Calculated properties

Crystal, Space group, Case, Method, Result, observed
"Si: silicon with 1 H added and 2 Si removed, in charge state −1, structure d4596a", -, -, DFT (r2SCAN), energy referenced to the starting point -0.73 eV, -
"Au/Pd(100) system at a strain of −2%, a growth temperature of 380 K and a deposition flux of 0.2 monolayers/s", -, -, DFT (PBE), energy barrier for adatom migration on a terrace 0.553 eV; energy barrier for descending a step 0.483 eV, -
WSiO₅, P321, (101̄0) slab, r2SCAN+rVV10, surface energy 1.2 J/m^2, -
GeO, Pca21, -, hybrid DFT (HSE06), theoretical band gap Eg 2.9 eV, -
LaPd, I41/amd, -, DFT (r2SCAN), E_f -0.8 eV per atom, "LaPd (Cmcm): formation enthalpy = -150 kJ/mol, or -0.79 eV/atom (298 K, high temperature calorimetry)"
NdNi2SnSb, P4/nmm, -, DFT (r2SCAN), E_f -0.7 eV per atom, -
Th₂O₂NF, R3m, -, hybrid DFT (HSE06), mean atomic volume 15 Å^3/atom, -
TiAlLiO₄, Imma, -, DFT (r2SCAN), magnetization M 0.0 μB/atom, -